| Compound | Space group | Theory | Remark | Hole eff. mass (directional harmonic avg.) [m_0] |
|---|---|---|---|---|
| AlBaBiS$_{4}$ | C2/m | r²SCAN | doubtful | 1.435 |